## AgV2O6 in P-1, no. 2, (1 0 0) surface, thickness t = 6.9 Å
DFT-HSE06 results
theoretical band-gap energy: 1.49 eV

## Co2Ir3W, (110) film, roughly 8 angstroms thick, using the ordered phase's crystallographic axes, outermost cobalt atoms replaced by ruthenium
DFT-HSE06 results
near-Fermi-level density of states (DOS, window half-width ≈ 0.2 eV): 0.534 states/eV per atom
spin polarization near the Fermi level: 2.62 %
largest on-site spin moment: 2.142 μ_B